[r2SCAN on r2SCAN+rVV10 geometries] porous organosilicate glass (SiCOH) with two methyl groups to three Si (modelled as Si27C18O45H54), reaction Si-O + HCl → Si-Cl + H-O of one molecule with one Si-O bond, at one 1.64 Å bond picked for a low transition state, with the attacked Si bonded to 3 O and 1 C, and the leaving O to 2 Si at an angle of 133° to the bond (remark: not checked against measurements; the glass is a bond-switching model): energy of the pre-reaction complex relative to the gas-phase molecule and the bare glass = -0.26 eV
[r2SCAN+rVV10] Si44N62H26 model of a-SiN:H with 20% hydrogen content, reaction Si-N + H2S → Si-SH + H-N of one molecule with one Si-N bond, at one 1.79 Å bond picked for a low transition state, for a low product and as typical, with the attacked Si bonded to 1 H and 3 N, and the leaving N to 1 H and 2 Si at angles of 109° and 136° to the bond (remark: not checked against measurements; the glass is a bond-switching model; includes a lasting rearrangement of the glass): energy of the pre-reaction complex relative to the gas-phase molecule and the bare glass = -0.02 eV
[r2SCAN+rVV10] non-crystalline SiCN hydrogenated to 39 at.% H (cell formula Si36N22C28H54), reaction Si-CH3 + H2O → Si-OH + CH4 of one molecule with one Si-CH3 bond, at one 1.87 Å bond picked as typical, with the attacked Si bonded to 1 H and 3 C, and the leaving C to 3 H and 1 Si at angles of 105°, 113° and 114° to the bond (remark: not checked against measurements; the glass is a bond-switching model): energy of the pre-reaction complex relative to the gas-phase molecule and the bare glass = -0.46 eV
[r2SCAN+rVV10] amorphous hydrogenated silicon with 10 at.% hydrogen content (simulated as H12Si108), reaction Si-H + HF → Si-F + H2 of one molecule with one Si-H bond, at one 1.49 Å bond picked for a low transition state, with the attacked Si bonded to H at 1.49, H at 1.49, Si at 2.30 and Si at 2.30 Å, and the leaving H to Si at 1.49 Å, the 1st of 2 such (remark: not checked against measurements; a learned potential made the glass; some cells of the glass have a lower form): energy of the pre-reaction complex relative to the gas-phase molecule and the bare glass = -0.42 eV
[r2SCAN+rVV10] P-doped silica glass (PSG, atomic P/Si = 1/8, Si32P4O74 supercell), reaction Si-O + HBr → Si-Br + H-O of one molecule with one Si-O bond, at one 1.63 Å bond picked for a low transition state, with the attacked Si bonded to 4 O, and the leaving O to 2 Si at an angle of 126° to the bond (remark: not checked against measurements; the glass is a bond-switching model): energy of the pre-reaction complex relative to the gas-phase molecule and the bare glass = -0.38 eV
[r2SCAN+rVV10] hydrogenated amorphous silicon carbonitride (SiCN:H) with 21% H (modelled as Si46N32C26H28), reaction Si-H + NH3 → Si-NH2 + H2 of one molecule with one Si-H bond, at one 1.47 Å bond picked as typical, with the attacked Si bonded to 1 H, 2 N and 1 C, and the leaving H to 1 Si (remark: not checked against measurements; the glass is a bond-switching model; this glass's gap and easiest reactions may be those of defects): energy of the pre-reaction complex relative to the gas-phase molecule and the bare glass = 0.31 eV
[r2SCAN on r2SCAN+rVV10 geometries] Ta2O5 (amorphous), reaction Ta-O + H2 → Ta-H + H-O of one molecule with one Ta-O bond, at one 1.95 Å bond picked as typical, with the attacked Ta bonded to 6 O, and the leaving O to 2 Ta at an angle of 145° to the bond (remark: not checked against measurements; a learned potential made the glass; the search is unsure in glasses with a metal): energy of the pre-reaction complex relative to the gas-phase molecule and the bare glass = 0.91 eV
[PBE0-D3(BJ) on r2SCAN+rVV10 geometries] Si40C44H60 model of a-SiC:H at 42 at% H, reaction Si-Si + H2O → Si-OH + H-Si of one molecule with one Si-Si bond, at one 2.4 Å bond picked for a low transition state, with the attacked Si bonded to 3 C and 1 Si, and the leaving Si to 3 C and 1 Si at angles of 96°, 101° and 118° to the bond (remark: not checked against measurements; the glass is a bond-switching model): energy of the pre-reaction complex relative to the gas-phase molecule and the bare glass = -0.37 eV
[rev-vdW-DF2 on r2SCAN+rVV10 geometries] densified SiO2 glass, reaction Si-O + H2O → Si-OH + H-O of one molecule with one Si-O bond, at one 1.62 Å bond picked as typical, with the attacked Si bonded to 4 O, and the leaving O to 2 Si at an angle of 137° to the bond (remark: not checked against measurements; the glass is a bond-switching model; other bonds change too): energy of the pre-reaction complex relative to the gas-phase molecule and the bare glass = -0.31 eV
[r2SCAN+rVV10] Si40O40N18C10H14 model of amorphous SiOCN with 11 at.% hydrogen, reaction Si-N + H2O → Si-OH + H-N of one molecule with one Si-N bond, at one 1.75 Å bond picked for a low product, with the attacked Si bonded to 2 O and 2 N, and the leaving N to 3 Si at angles of 125° and 126° to the bond (remark: not checked against measurements; the glass is a bond-switching model): energy of the pre-reaction complex relative to the gas-phase molecule and the bare glass = -0.68 eV
[PBE0-D3(BJ) on r2SCAN+rVV10 geometries] Si28B24N54C8H10 model of amorphous SiBCN with 8 at.% hydrogen, reaction Si-C + H2O → Si-OH + H-C of one molecule with one Si-C bond, at one 2.01 Å bond picked as typical, with the attacked Si bonded to 2 N and 2 C, and the leaving C to 4 Si at angles of 91°, 115° and 117° to the bond (remark: not checked against measurements; the glass is a bond-switching model; this glass's gap and easiest reactions may be those of defects): energy of the pre-reaction complex relative to the gas-phase molecule and the bare glass = 3.73 eV
[r2SCAN on r2SCAN+rVV10 geometries] ZrO2 (amorphous), reaction Zr-O + H2 → Zr-H + H-O of one molecule with one Zr-O bond, at one 2.02 Å bond picked as typical, with the attacked Zr bonded to 7 O, and the leaving O to 3 Zr at angles of 107° and 145° to the bond (remark: not checked against measurements; a learned potential made the glass; the search is unsure in glasses with a metal): energy of the pre-reaction complex relative to the gas-phase molecule and the bare glass = 0.91 eV
[r2SCAN+rVV10] amorphous SiO2 containing one OH for every six silicon atoms (simulated as Si36O75H6), reaction Si-OH + HF → Si-F + H2O of one molecule with one Si-OH bond, at one 1.61 Å bond picked as typical, with the attacked Si bonded to 4 O, and the leaving O to 1 H and 1 Si at an angle of 119° to the bond (remark: not checked against measurements; the glass is a bond-switching model): energy of the pre-reaction complex relative to the gas-phase molecule and the bare glass = -0.43 eV
[PBE0-D3(BJ) on r2SCAN+rVV10 geometries] organosilicate glass (SiCOH) with CH2 as a quarter of its bridges (modelled as Si32C16O48H32), reaction Si-C + NH3 → Si-NH2 + H-C of one molecule with one Si-C bond, at one 1.88 Å bond picked for a low transition state, with the attacked Si bonded to 1 O and 3 C, and the leaving C to 2 H and 2 Si at angles of 103°, 112° and 120° to the bond (remark: not checked against measurements; the glass is a bond-switching model): energy of the pre-reaction complex relative to the gas-phase molecule and the bare glass = 0.79 eV
[PBE0-D3(BJ) on r2SCAN+rVV10 geometries] Si2N2O (amorphous), reaction Si-N + HF → Si-F + H-N of one molecule with one Si-N bond, at one 1.73 Å bond picked for a low transition state, with the attacked Si bonded to 3 O and 1 N, and the leaving N to 3 Si at angles of 116° and 123° to the bond (remark: not checked against measurements; a learned potential made the glass): energy of the pre-reaction complex relative to the gas-phase molecule and the bare glass = -0.17 eV
[r2SCAN on r2SCAN+rVV10 geometries] fluorosilicate glass (SiOF) with 7 atomic percent fluorine (model composition Si36F8O68), reaction Si-F + HF → Si-F + HF of one molecule with one Si-F bond, at one 1.58 Å bond picked as typical, with the attacked Si bonded to F at 1.58, O at 1.60, O at 1.60 and O at 1.61 Å, and the leaving F to 1 Si (remark: not checked against measurements; the glass is a bond-switching model): energy of the pre-reaction complex relative to the gas-phase molecule and the bare glass = -0.28 eV
[r2SCAN+rVV10] Si-rich hydrogenated amorphous silicon nitride (a-SiN:H, 13 at.% H, Si52N56H16 supercell), reaction Si-Si + H2O → Si-OH + H-Si of one molecule with one Si-Si bond, at one 2.58 Å bond picked as typical, with the attacked Si bonded to 3 N and 1 Si, and the leaving Si to 3 N and 1 Si at angles of 100°, 117° and 123° to the bond (remark: not checked against measurements; the glass is a bond-switching model): energy of the pre-reaction complex relative to the gas-phase molecule and the bare glass = 0.19 eV
[r2SCAN+rVV10] MgAl2O4 (amorphous), reaction Al-O + H2O → Al-OH + H-O of one molecule with one Al-O bond, at one 1.83 Å bond picked for a low transition state, with the attacked Al bonded to 4 O, and the leaving O to 3 Al at angles of 112° and 131° to the bond (remark: not checked against measurements; a learned potential made the glass; other bonds change too; the search is unsure in glasses with a metal; includes a lasting rearrangement of the glass): energy of the pre-reaction complex relative to the gas-phase molecule and the bare glass = -0.21 eV
[rev-vdW-DF2 on r2SCAN+rVV10 geometries] amorphous Hf2Si2O5N2, reaction Hf-O + H2O → Hf-OH + H-O of one molecule with one Hf-O bond, at one 1.89 Å bond picked as typical, with the attacked Hf bonded to 3 O and 2 N, and the leaving O to 1 Si and 1 Hf at an angle of 157° to the bond (remark: not checked against measurements; a learned potential made the glass; the search is unsure in glasses with a metal): energy of the pre-reaction complex relative to the gas-phase molecule and the bare glass = -0.37 eV
[rev-vdW-DF2 on r2SCAN+rVV10 geometries] Al2SiO5 (amorphous), reaction Si-O + H2O → Si-OH + H-O of one molecule with one Si-O bond, at one 1.61 Å bond picked for a low transition state, with the attacked Si bonded to 4 O, and the leaving O to 1 Si and 1 Al at an angle of 122° to the bond (remark: not checked against measurements; a learned potential made the glass; other bonds change too; the search is unsure in glasses with a metal): energy of the pre-reaction complex relative to the gas-phase molecule and the bare glass = -0.64 eV
[r2SCAN on r2SCAN+rVV10 geometries] Al2O3 (amorphous), reaction Al-O + H2S → Al-SH + H-O of one molecule with one Al-O bond, at one 1.75 Å bond picked as typical, with the attacked Al bonded to 4 O, and the leaving O to 3 Al at angles of 123° and 132° to the bond (remark: not checked against measurements; a learned potential made the glass; other bonds change too; the search is unsure in glasses with a metal): energy of the pre-reaction complex relative to the gas-phase molecule and the bare glass = 2.76 eV
[PBE0-D3(BJ) on r2SCAN+rVV10 geometries] low-k organosilicate glass (SiCOH) with a 1:3 CH3:Si ratio (Si30C10O55H30 supercell), reaction Si-CH3 + HF → Si-F + CH4 of one molecule with one Si-CH3 bond, at one 1.83 Å bond picked as typical, with the attacked Si bonded to 3 O and 1 C, and the leaving C to 3 H and 1 Si at angles of 110°, 111° and 112° to the bond (remark: not checked against measurements; the glass is a bond-switching model): energy of the pre-reaction complex relative to the gas-phase molecule and the bare glass = -0.41 eV
[r2SCAN+rVV10] B/P co-doped amorphous silica (3 B and 2 P per 14 Si, Si28B6P4O75 supercell), reaction P-O + H2 → P-H + H-O of one molecule with one P-O bond, at one 1.58 Å bond picked for a low transition state, with the attacked P bonded to 4 O, and the leaving O to 1 P and 1 Si at an angle of 122° to the bond (remark: not checked against measurements; the glass is a bond-switching model): energy of the pre-reaction complex relative to the gas-phase molecule and the bare glass = -0.07 eV
[PBE0-D3(BJ) on r2SCAN+rVV10 geometries] amorphous SiOₓ with x = 1.75 (modelled as Si40O70), reaction Si-O + H2O → Si-OH + H-O of one molecule with one Si-O bond, at one 1.63 Å bond picked for a low transition state, with the attacked Si bonded to 4 O, and the leaving O to 2 Si at an angle of 137° to the bond (remark: not checked against measurements; the glass is a bond-switching model): energy of the pre-reaction complex relative to the gas-phase molecule and the bare glass = -0.44 eV